First-principles data

cubic SnTa₆Sb [#200] | DFT-PBE | highest phonon frequency at q = 0 for the cell used in the calculation 192.1 cm^-1 | enthalpy of mixing ΔH_mix from the Pm3̄n end members Ta₃Sb and Ta₃Sn -4.700 meV/atom
Na3LiCl4 [Pm-3m] | PET-MAD-S 1.6+D3(BJ) (machine-learned potential) | highest phonon frequency at q = 0 for the cell used in the calculation 232.6 cm^-1
TiGeSi2N4O2 [P1] | DFT-PBE | highest phonon frequency at q = 0 for the cell used in the calculation 997.3 cm^-1 | enthalpy of mixing ΔH_mix from the Cm end members GeSiN₂O and TiSiN₂O 18.96 meV/atom
monoclinic ScBr₂Cl [#6] | r2SCAN+D3(BJ) | highest phonon frequency at q = 0 for the cell used in the calculation 331.9 cm^-1
cubic ordered InSb₀.₇₅P₀.₂₅ [#215] | DFT-PBEsol (remark: doubtful) | highest phonon frequency at q = 0 for the cell used in the calculation 269.3 cm^-1
Mg2Zn2SnSiO8 [Imm2] | DFT-r2SCAN | highest phonon frequency at q = 0 for the cell used in the calculation 790.5 cm^-1 | enthalpy of mixing ΔH_mix from the F4̄3m end members Mg₄SnSiO₈ and Zn₄SnSiO₈ -3.257 meV/atom
La3YAl4O12 [Im-3m] | DFT-PBE | highest phonon frequency at q = 0 for the cell used in the calculation 738.6 cm^-1
tetragonal YInGeMoS₈ [#119] | SevenNet-0 (machine-learned potential) | highest phonon frequency at q = 0 for the cell used in the calculation 474.8 cm^-1